Computed values

Ca₂AgSi₃ (Fmmm), As on the Si site (site 2 of 2), 1/12 substitution / DFT (PBEsol) / substitution energy -0.18 eV
ordered Ge₃.₅Si₃.₅C (P1), N on the C site (next to 4 Si), 1/4 substitution / r2SCAN meta-GGA / substitution energy -1.15 eV
Ta₃TiV₂C₆ (P3m1), B on the C site (site 2 of 6), 1/24 substitution / PET-OMAD-S (machine-learned potential) / substitution energy 0.63 eV
InAl₂As₂Sb (P3m1), Zn on the In site (next to 1 As and 3 Sb), 1/8 substitution / r2SCAN meta-GGA / substitution energy -0.49 eV
Sn₅Ge₃Si₄ (P3m1), As on the Ge site (next to 3 Ge and 1 Sn), 1/9 substitution / SevenNet-0 (machine-learned potential) / substitution energy 0.06 eV
CoNiGe₄ (Fmmm), Sn on the Ge site, 1/16 substitution / DFT (PBEsol) / substitution energy 0.37 eV
TlMo₂O₂Cl₇ (P1̄), Sc on the Mo site (5-fold site), 1/8 substitution / HSE06 hybrid DFT (remark: doubtful: it includes the strain energy of another functional's geometry) / substitution energy 0.02 eV
Mg₈YAg₄ (C2/m), Zn on the Mg site (12-fold site), 1/16 substitution / HSE06 hybrid DFT (remark: doubtful: it includes the strain energy of another functional's geometry) / substitution energy -0.08 eV
CuAlSTe (I212121), Sn substituting for Al, 1 in 8 / r2SCAN meta-GGA / substitution energy 2.17 eV
Nb5WC3 (P3m1), Zr substituting for W, 1 in 4 / DFT (PBEsol) / substitution energy -0.70 eV
Ti3Zn2O (P4132), Ga substituting for Zn, 1 in 8 / HSE06 hybrid DFT / substitution energy -0.94 eV
TaSn4Se10 (P-3m1), Te substituting for Se (site 2 of 5), 1 in 30 / rVV10 / substitution energy 0.52 eV